compound & symmetry & method & volume [Å^3/atom] \\
\hline
iron digermanide & Fmmm & CHGNet 0.3.0 (machine-learned potential) & 14.4 \\
mercury tin selenide HgSnSe$_{3}$ & P3m1 & DFT-LDA & 23.6 \\